At the r²SCAN level, Mg4Zr3 (I4/mmm) shows a reflectance (450 nm) of 56 %, a reflectance (550 nm) of 59 %, a reflectance (633 nm) of 59 % and a reflectance (650 nm) of 59 %.
According to r2SCAN+rVV10, C20H16N4O4 (P-1, No. 2) has a mean Bader basin volume (C) of 9.5 Å³, a mean Bader basin volume (H) of 4.9 Å³, a mean Bader basin volume (O) of 17.4 Å³ and a mean Bader basin volume (N) of 13.1 Å³.
At the r²SCAN level, ordered YGa1.5Al0.5 (Cm, No. 8) shows a permittivity at 633 nm (ε1) of 6.1 and a permittivity at 633 nm (ε2) of 20.
At the r²SCAN level, intermetallic In3Sn (Fm-3m, No. 225) shows a plasma frequency of 9.60 eV, a rms Fermi velocity of 14.2 ×10⁵ m/s and a resistivity times mean free path of 7.91 ×10⁻¹⁶ Ω m².
According to r²SCAN, intermetallic SrNiZn2Ga (P4/mmm, No. 123) has a states at the Fermi level of 0.59 per eV per atom.
At the r²SCAN level, Mg8In2Ga3 (Cmmm) shows a mean Bader basin volume (Mg) of 8.6 Å³, a mean Bader basin volume (In) of 54.3 Å³ and a mean Bader basin volume (Ga) of 40.3 Å³.
At the r²SCAN level, intermetallic Sr2RuIrIn4 (Amm2, No. 38) shows a width of hyperbolic range of 0.00 eV and a mean interband ε2 from 800 to 2500 nm of 30.
According to r²SCAN, intermetallic Ta3FeRu2 (Cmmm, No. 65) has a permittivity at 633 nm (ε1) of 6.0 and a permittivity at 633 nm (ε2) of 22.
According to r²SCAN, the tantalum nickel boride TaNi2B4 (Immm, No. 71) has a reflectance (450 nm) of 45 %, a reflectance (550 nm) of 51 %, a reflectance (633 nm) of 53 % and a reflectance (650 nm) of 53 %.
According to r²SCAN, intermetallic Pd2CuZn5 (I4/mmm, No. 139) has a reflectance (450 nm) of 57 %, a reflectance (550 nm) of 77 %, a reflectance (633 nm) of 82 % and a reflectance (650 nm) of 81 %.
At the r²SCAN level, the cobalt nickel phosphide Co2NiP (I-4, No. 82) shows a resistivity times mean free path along worst axis of 40.3 ×10⁻¹⁶ Ω m² and a spin polarisation of current of 36 %.
According to HSE06, the cesium molybdenum iodide Cs2MoI6 (Fm-3m, No. 225) has a calculated least direct gap of 0.46 eV.
According to r2SCAN+rVV10, C28H32N2Si2 (P-1, No. 2) has an elastic constant (C24) of -8.2 GPa, an elastic constant (C25) of 4.7 GPa, an elastic constant (C26) of -7.5 GPa, an elastic constant (C34) of -1.3 GPa, an elastic constant (C35) of -1.1 GPa and an elastic constant (C36) of -2.4 GPa.
According to r²SCAN, the strontium gallium oxide Sr2Ga2O5 (Pbca, No. 61) has a mean electron mass of 0.38 m_e.
According to r2SCAN+rVV10 shifted to the HSE06 gap, Cs3SiTe3 (C2/m, No. 12) has a refractive index at long wavelengths of 2.17, an electronic permittivity of 4.72, a refractive index at 589 nm of 2.34, a birefringence at long wavelengths of 0.078, a birefringence at 589 nm of 0.084 and an onset of direct absorption at 1 per μm of 2.80 eV.
At the r²SCAN level, the radium ytterbium bismuth oxide Ra2YbBiO6 (Fm-3m, No. 225) shows a volume of 16.1 Å³/atom.
According to r²SCAN, MnP-type PtGe (Pnma) has a reflectance (450 nm) of 54 %, a reflectance (550 nm) of 50 %, a reflectance (633 nm) of 48 % and a reflectance (650 nm) of 48 %.
According to r2SCAN+U+rVV10, TlMnIBr2 (P21/m) has a volume of 33.5 Å³/atom.
At the r²SCAN level, Ca2ScIr4Ge3 (P-4m2) shows an elastic constant (C11) of 194 GPa, an elastic constant (C12) of 105 GPa, an elastic constant (C13) of 106 GPa, an elastic constant (C33) of 226 GPa, an elastic constant (C44) of 43.0 GPa and an elastic constant (C66) of 82.4 GPa.
At the r2SCAN+rVV10 level, MoTeS (P6_3mc, No. 186) shows a mean Bader basin volume (Mo) of 14.3 Å³, a mean Bader basin volume (Te) of 27.3 Å³ and a mean Bader basin volume (S) of 22.4 Å³.
According to r²SCAN, intermetallic Ba2Cu2Al3 (C2/m, No. 12) has a colour CIELAB (L*) of 77, a colour CIELAB (a*) of 0.00, a colour CIELAB (b*) of 0.00 and a colour CIELAB (C*) of 0.00.
At the r²SCAN level, the cobalt iridium telluride CoIr2Te6 (C2/m, No. 12) shows a volume of 23.6 Å³/atom.
According to r2SCAN+U, NaNpW2O8 (I-4) has an energy above hull of 0.0 meV/atom and a density of 7.73 g/cm³.
At the HSE06 level, magnesium pyroborate (P1, No. 1) shows a calculated band gap of 6.52 eV.
According to r²SCAN, Mn2Sc2Ge2C (C2/m, No. 12) has a field gradient Vzz (C) of -2.05 ×10²¹ V/m² and a field gradient's asymmetry (C) of 0.04.
At the r²SCAN level, B1 potassium hydride shows a mean Bader charge (K) of 0.78 e and a mean Bader charge (H) of -0.78 e.
According to r²SCAN, intermetallic Cu2AuZn2 (C2/m, No. 12) has a unscreened plasma energy of free electrons of 8.43 eV, a least unscreened plasma energy over polarisations of 7.36 eV, a plasmonic quality −ε1/ε2 at 633 nm of 3.2, a sunlight absorbed by an opaque piece of 20 %, a daylight through a 10 nm film of 45 % and a width of hyperbolic range of 0.00 eV.
According to r²SCAN, the radium iron sulfide RaFe2S3 (Amm2, No. 38) has an energy above hull of 0.0 meV/atom, a cohesive energy of 4.50 eV/atom, a density of 5.16 g/cm³ and a formation energy with spin-orbit coupling of -1.222 eV/atom.
At the r²SCAN level, the barium hafnium tungsten nitride BaHfWN4 (P2_1/m, No. 11) shows a mean electron mass of 1.50 m_e.
At the r²SCAN level, MgHfCo2 (P4/mmm) shows a states at the Fermi level of 0.26 per eV per atom.
According to r²SCAN, intermetallic Ca3PtAl3Sn2 (P-62m, No. 189) has a wavelength (dip in reflectance) of 390 nm and a reflectance (dip in reflectance) of 46 %.
According to r2SCAN+U, Mg3Fe3P4O16 (P1, No. 1) has a distance to the next valence band of its spin of 0.24 eV and a distance to the valence top of the other spin of 0.22 eV.